Calculated properties

* monoclinic Sn2Ge2SeTe3 (space group Cm), -1.6% uniaxial strain along [001]: GGA-PBE d_max from Te to its first coordination shell 3.345 Å, average strain perpendicular to the loading direction 0.597 %
* In2SbAsSeTe5 (space group Pm), -1% biaxial strain in the (001) plane: PBE+D3(BJ) d_max from Te to its first coordination shell 3.094 Å, ε_zz (z normal to the (001) plane) 1.280 %
* SnPbSeTe (space group P21/m), +2.4% biaxial strain in the (100) plane: GGA-PBEsol d_max from Te to its first coordination shell 3.364 Å, ε_zz (z normal to the (100) plane) -1.470 %
* orthorhombic MoTeO6 (space group Pmn21), +2% biaxial strain in the (010) plane: rev-vdW-DF2 d_max from Te to its first coordination shell 2.026 Å, ε_zz (z normal to the (010) plane) -2.183 %